Computed values

With HSE06, we obtain for InNb4O5F in P4/mmm, #123 a calculated E_gap with SO coupling of 0.00 eV.
With r2SCAN, we obtain for VPd9Zn2 in P4/mmm, #123 a formation energy from the elements of -0.33 eV atom⁻¹.
With r2SCAN+U, we obtain for BiV5O10 in P1, #1 an effective mass mn* for electrons 3° away from the a axis of 8.6 mₑ, an electron effective mass me* (17° off the b-axis) of 23 mₑ and an electron effective mass at 17° from the normal to the ab plane of 34 mₑ.
With r2SCAN+U, we obtain for Ba2CuZnFe2F14 in C2/c, #15 a formation energy from the elements of -3.01 eV atom⁻¹.
Calculations on CoPt3O8 in R-3m, #166 with r2SCAN+rVV10 shifted to the HSE06 gap yield a long-wavelength refractive index of 2.80, an electronic part of the relative permittivity (εel) of 7.82, a refractive index at a wavelength of 589 nm of 3.81, a Δn (long-wavelength limit) of 0.876, a birefringence at 589 nm of 2.001 and an E_onset (direct absorption, α = 1/μm) of 2.16 eV.
Calculations on PbInO(AsO4) in C2/c, #15 with HSE06 yield a calculated smallest direct band-gap energy Eg,dir of 4.78 eV, a calculated E_gap with SO coupling of 4.55 eV and a calculated lowest direct energy gap with spin–orbit effects of 4.62 eV.
With r2SCAN+rVV10, we obtain for NaAuCl6 in C2/m, #12 an effective mass of electrons along the crystallographic c axis of 1.7 mₑ and an electron effective mass along the b axis of 3.0 mₑ.
Calculations on Ca2GaGeAs in P21/m, #11 with HSE06 yield a calculated electronic band gap of 0.24 eV.